{"formula": "H-covered Si(001)-2×1", "case": "reaction H(g) + H* → H2(g) (abstraction by a radical) at a surface Si atom, 2.36 nm² cell", "xc": "r2SCAN+rVV10", "ZPE correction to the reaction energy, separated reactants → separated products [eV]": 0.06}